DFT results

## perovskite PbTiO3, (111) film at +2% biaxial strain, space group Cm
r²SCAN+rVV10 results
remark: not checked against measurements
mean distance between lead and its coordinating neighbours: 2.659 angstrom
shortest Pb–X bond (X = any bonded atom): 2.484 angstrom
ECN of Pb: 8.1
Δr_max(Pb) from the ideal site: 0.48 angstrom
mean distance between titanium and its coordinating neighbours: 1.934 angstrom
shortest Ti–X bond (X = any bonded atom): 1.776 angstrom